{"formula": "cubic Hf1 Pd7", "sg": "Fm3̄m", "case": "at 6 GPa", "xc": "HSEsol", "calculated band gap [eV]": 0.00}
{"formula": "cubic F1 K3 Se1", "sg": "Pm3̄m", "xc": "WC", "calculated minimum direct energy gap [eV]": 2.258}
{"formula": "trigonal Ga2 In4 S1 Se5", "sg": "P3m1", "case": "+2.4% uniaxial strain along [1-100]", "xc": "rev-vdW-DF2", "V/N [Å^3/atom]": 27.9}
{"formula": "Al4TeSe5", "sg": "C2", "xc": "MACE-MPA-0 (machine-learned potential)", "lowest q = 0 optical phonon frequency ν_opt (minus sign if imaginary) [cm^-1]": 75.20}